First-principles data

crystal  case  method  remark  log10 of the forward rate per second (at 125 °C)  log10 of the forward rate per second (at 400 °C)  log10 of the reverse rate per second (at 125 °C)  log10 of the reverse rate per second (at 400 °C)
a Ga dangling bond (backed by three N) near the interface of SiO2 on the polar faces of GaN  0.7 Å into the GaN from interface 1, the Ga face, (0001), of GaN against SiO2, total charge 0, reaction: among the atoms of Ga-F + H2O, a step that breaks Ga-F, Ga-O and Ga-O and forms Ga-O, Ga-O and Ga-F  r2SCAN + transition-state theory with a kT/h prefactor  one path at one site in one model; a more direct path may be much lower; not checked against measurements  10.4  11.6  -8.1  0.7